How well do first-principles methods describe B2 ErZn (Pm-3m)?

### Lattice constant a
| source | value | notes |
|---|---|---|
| lab | 3.532 Å | CsCl type, 298 K |
| GGA-PBEsol | 3.506 Å | calculated |
| GGA-PBE | 3.583 Å | calculated |